First-principles data

Formula; System; Functional; Remark; Result
short-circuited Mo(110)/Hf0.5Zr0.5O2(001)/Mo(110) capacitor with a polar Pca2_1 film; 8 cation planes thick, ordered alloy, bcc Mo strained to fit the film, abrupt single-domain model, polarization counted from cubic fluorite, with 1/2 F added for each outermost cation at its top interface, polarized away from the top interface, planes counted from the interface that the polarization points away from; r2SCAN+rVV10; not checked against measurements; "DOS at the Fermi level in cation layer 7 0.0087 per eV per cation; DOS at the Fermi level in cation layer 8 0.15 per eV per cation"
short-circuited SrRuO3/BaTiO3/SrRuO3 (001) capacitor with a tetragonal P4mm film and RuO2-terminated electrodes; 17 cation planes thick, ending in BaO, cubic perovskite SrRuO3 strained to fit the film, abrupt single-domain model, with La in place of all the outermost cations at its top interface, polarized away from the top interface, planes counted from the interface that the polarization points away from; r2SCAN+rVV10; not checked against measurements; "DOS at the Fermi level in cation layer 7 2.7e-06 per eV per cation; DOS at the Fermi level in cation layer 8 8.1e-06 per eV per cation; DOS at the Fermi level in cation layer 9 2.2e-07 per eV per cation; DOS at the Fermi level in cation layer 10 1.8e-05 per eV per cation; DOS at the Fermi level in cation layer 11 1.5e-06 per eV per cation; DOS at the Fermi level in cation layer 12 0.00029 per eV per cation"